First-principles data

Compound & Case & Method & Remark & Quadrupole coupling C_Q of ⁷¹Ga [MHz] \\
\hline
amorphous InGaZnO$_{4}$ quenched at 3 K/ps & Ga atom (bonded to 5 O; 2.74 Å from the defect) at an O vacancy holding one H (charge +1; as H on metal; the missing O was bonded to 3 In and 1 Zn; nearest metals In at 2.1 Å, In at 2.1 Å, In at 2.5 Å, Zn at 2.7 Å and Ga at 3.1 Å) & HSE06 on r2SCAN geometries & such values missed their lab check; a learned potential made the glass & 21.4 \\